First-principles data

At the PBEsol level, a sheet of VCrBr5Cl shows a net magnetic moment μ of 0.6 μ_B/atom.
According to PBE, a (111)-cut slab of PtNi3 (thickness ~8 Å, Fe replacing the outermost Pt atoms) has a net magnetic moment μ of 0.9 μ_B/atom.
At the LDA level, a sheet of VFeBr6 (R3) (2 layers) (remark: not the ground state) shows a net magnetic moment μ of 0.7 μ_B/atom.
According to PBE, the (001) surface of BaFe2Se3 (Pnma) (4.5 Å film) (remark: not the ground state) has a net magnetic moment μ of 1.3 μ_B/atom.
According to PBEsol, the MnFe2Ni3(001) surface (No. 10) (thickness t = 18.2 Å) has a net magnetic moment μ of 1.6 μ_B/atom.
According to PBEsol, Ti2BiAlO6 (No. 146) has a net magnetic moment μ of 0.1 μ_B/atom.
According to PBE, FeBC (P63mc) has a net magnetic moment μ of 0.9 μ_B/atom.
At the PBE level, NbV3O8 (No. 10) shows a net magnetic moment μ of 0.3 μ_B/atom.
At the LDA level, the Co2Ni(0001) surface (No. 164) (thickness t = 12.0 Å) shows a net magnetic moment μ of 1.3 μ_B/atom.
At the PBEsol level, the CoAl2(11-20) surface (No. 164) (thickness t = 4.1 Å) shows a net magnetic moment μ of 0.3 μ_B/atom.
According to PBEsol, ZnNi3O4 (No. 221) (remark: not the ground state) has a net magnetic moment μ of 0.4 μ_B/atom.
At the PBE level, the L12 Fe3Ni(111) surface (thickness t = 6.0 Å) shows a net magnetic moment μ of 2.2 μ_B/atom.
At the PBE level, Sm (No. 194) shows a net magnetic moment μ of 6.6 μ_B/atom.
According to WC, a (001) film of Zr2Ag (about 12 Å thick, with Ti for the outermost Zr) has a net magnetic moment μ of 0.6 μ_B/atom.
At the LDA level, Fe2O3 (No. 167) shows a net magnetic moment μ of 0.4 μ_B/atom. In the lab, Fe2O3 (R-3c) shows a saturation moment per atom of 0.002 μB (α (hematite), in a saturating field, along perpendicular to [111], weak ferromagnetic moment of canted antiferromagnet).
According to r2SCAN, PdNi4 (No. 12) has a net magnetic moment μ of 0.7 μ_B/atom.